Q: What does DFT-r2SCAN give for Nb2Pd3Se8 (space group Pbam)?
A: The crystal density is 6.19 g/cm³, the energy relative to competing phases is -44 meV/atom and the cohesive energy per atom is 4.22 eV per atom.

Task: estimate the PBEsol, of the electrons alone, at long wavelengths result for cubic TaRuAs (space group F-43m, #216).
Answer: index of refraction 4.470 and Δn 0.000

As measured, CuSCN (R3m) has an optical gap of 3.6 eV (β, p-type, absorption edge at 345 nm, diffuse reflectance).
Task: estimate the DFT-HSE06 result for 3R β-CuSCN (space group R3m, #160).
Answer: calculated E_gap 3.4 eV

Task: estimate the DFT-HSE06 result for NaAgSc2O4 (space group P-3m1).
Answer: calculated smallest valence-to-conduction band separation at the same k-point 4.45 eV

Q: What does phonons alone in r2SCAN, at 300 K give for tetragonal Sr2Hg (space group I4/mmm, #139)?
A: The electron MFP at room temperature from r²SCAN is 10.2 nm.

Task: estimate the rev-vdW-DF2 result for cubic CCl4 (space group I-43m, #217).
Answer: mean atomic volume 27 Å3/atom

Q: What does DFT-r2SCAN give for tetragonal Cu2ZnSbSe4 (space group I-42m, #121)?
A: The total magnetic moment per atom is 0.0 μB per atom.

Task: estimate the r2SCAN+rVV10 result for monoclinic PbGeBr2Cl2 (space group P21, #4) (remark: without LO-TO splitting).
Answer: ω_max(Γ) 303 cm^-1

Task: estimate the DFT-r2SCAN result for monoclinic NaLiY2O4 (space group C2, #5).
Answer: mean atomic volume 13 Å3/atom

Task: estimate the DFT-r2SCAN result for tetragonal LiAuF4 (space group I4/mcm, #140).
Answer: ε_∞ 2.77

Q: What does DFT-PBEsol give for tetragonal ordered PdCd0.5Zn0.5 (space group I4/mmm, #139)?
A: The ρ(300 K) is 4 μΩ cm.

Task: estimate the r2SCAN+rVV10 result for Li2Si4O9 (space group R3).
Answer: low-frequency dielectric constant 4

Q: What does r2SCAN+rVV10 give for orthorhombic Ba3Si4 (space group Immm, #71)?
A: The total magnetic moment per atom is 0.0 μB per atom.

Task: estimate the G0W0@r2SCAN result for orthorhombic AlAsSe3 (space group Cmc21, #36) (start: r²SCAN).
Answer: minimum direct band gap E_g (G0W0 on r2SCAN) 2.19 eV and difference between the direct and fundamental band gaps (G0W0 from r2SCAN) 0.35 eV

Task: estimate the r2SCAN+rVV10 result for K2PdAs2 (space group Cmcm).
Answer: crystal density 4.05 g/cm³, energy relative to competing phases -80 meV/atom and cohesive energy per atom 3.09 eV per atom

Task: estimate the DFT-HSE06 result for rhombohedral LuMg2SbO6 (space group R3, #146).
Answer: calculated smallest valence-to-conduction band separation at the same k-point 5.50 eV, calculated fundamental gap including spin–orbit effects 5.31 eV, crystal density 6.39 g/cm³ and energy relative to competing phases 12 meV/atom

Q: What does r2SCAN+rVV10 give for CsCl-type TlI?
A: The orientation-averaged dn/dp is 59.91 10⁻³ per GPa, the stress-optical constant C_max is 128.68 per TPa and the maximum acousto-optical figure of merit n⁶p²/(ρv³) for longitudinal sound waves is 426.9 10⁻¹⁵ s³/kg.

Q: What does DFT-r2SCAN give for monoclinic VIr2B2 (space group Cc, #9)?
A: The RMS Fermi velocity v_F,rms is 1.75 10⁵ m/s.

Task: estimate the r2SCAN+rVV10 result for tetragonal Ba4PtHg3 (space group P4/mmm, #123).
Answer: ΔH_f -0.6 eV per atom

Q: What does DFT-r2SCAN give for tetragonal Ag3SbTe4 (space group I-42m, #121)?
A: The total magnetic moment per atom is 0.0 μB per atom.

Q: What does phonons alone in PBEsol, at 300 K give for cubic Y3SnC (space group Pm-3m, #221)?
A: The electron mean free path at room temperature is 8.1 nm.

Task: estimate the DFT-r2SCAN result for Ba3Lu2MoO9 (space group P-3m1).
Answer: ΔH_f -3.2 eV per atom

Q: What does DFT-PBEsol give for ScMg6AlB4 (space group P-6m2) (wavelength: 532, thickness: 10)?
A: The chroma C* is 4, the solar absorptance of a flat surface is 19 %, the VLT of a 10 nm film is 26 % and the energy width of the hyperbolic regime is 0.00 eV.

Q: What does DFT-PBEsol give for cubic CaMgCd4 (space group F-43m, #216) (wavelength: 300, thickness: 10)?
A: The chroma C* is 1, the solar absorptance of a flat surface is 20 %, the T_vis (daylight, 10 nm thick film) is 23 %, the energy width of the hyperbolic regime is 0.00 eV and the absolute reflectance anisotropy between polarizations at 300 nm is 0 points.